DFT results

alpha-cristobalite SiO2 (101) surface carrying 4.9 × 10¹⁴ single silanols/cm², band of the Si-O stretch of OH bonded to Hf and Si (one mode per cell) at the reacting site after the step O-HfBr3* + H → O-HfBr2* + HBr (earlier: HfBr4 binds at O-H and loses Br as HBr), 1.6 nm² surface cell by r²SCAN+rVV10 (remark: not checked against measurements; the product may have lower forms; less sure, as it couples to atoms that were held) → infrared intensity per cell for polarization perpendicular to the surface 42 km/mol